Simulation summary

Compound  Space group  System  Functional  Remark  Substitution energy [eV]
RaSrNiWO6  F-43m  S_O, 1 in 24  r2SCAN meta-GGA  not the ground state  3.79
CaPb4S5  I4/m  Al substituting for Pb, 1 in 12  DFT (PBEsol)  -  0.17